Computed values

Formula; Symmetry; Theory; Result
Rb4Nb2Si8O23; P-1; r2SCAN + spin-orbit coupling; "spin splitting ΔEVB 0.00 meV; valence-band spin-splitting strength αv 0.00 eV Å; spin-orbit-induced spin splitting in the conduction band 0.00 meV; k-linear conduction-band spin-splitting coefficient 0.00 eV Å"
RbK(OH)Br; P21/m; r2SCAN + spin-orbit coupling; "spin splitting ΔEVB 0.00 meV; valence-band spin-splitting strength αv 0.00 eV Å; spin-orbit-induced spin splitting in the conduction band 0.00 meV; k-linear conduction-band spin-splitting coefficient 0.00 eV Å"
C12H16Cl3Cu3N4; P-1; r2SCAN + spin-orbit coupling; "spin splitting ΔEVB 0.00 meV; valence-band spin-splitting strength αv 0.00 eV Å; spin-orbit-induced spin splitting in the conduction band 0.00 meV; k-linear conduction-band spin-splitting coefficient 0.00 eV Å"
Y2SiBr2; P-3m1; r2SCAN + spin-orbit coupling; "spin splitting ΔEVB 0.00 meV; valence-band spin-splitting strength αv 0.00 eV Å; spin-orbit-induced spin splitting in the conduction band 0.00 meV; k-linear conduction-band spin-splitting coefficient 0.00 eV Å"
KCoZnH6; P312; r2SCAN + spin-orbit coupling; "spin splitting ΔEVB 38 meV; spin-orbit-induced spin splitting in the conduction band 16 meV"
CH10BN3; I41/amd; r2SCAN + spin-orbit coupling; "spin splitting ΔEVB 0.00 meV; valence-band spin-splitting strength αv 0.00 eV Å; spin-orbit-induced spin splitting in the conduction band 0.00 meV; k-linear conduction-band spin-splitting coefficient 0.00 eV Å"
C12H12CdO6; C2/c; r2SCAN + spin-orbit coupling; "spin splitting ΔEVB 0.00 meV; valence-band spin-splitting strength αv 0.00 eV Å; spin-orbit-induced spin splitting in the conduction band 0.00 meV; k-linear conduction-band spin-splitting coefficient 0.00 eV Å"
Sc2Te2S2O13; P-1; r2SCAN + spin-orbit coupling; "spin splitting ΔEVB 0.00 meV; valence-band spin-splitting strength αv 0.00 eV Å; spin-orbit-induced spin splitting in the conduction band 0.00 meV; k-linear conduction-band spin-splitting coefficient 0.00 eV Å"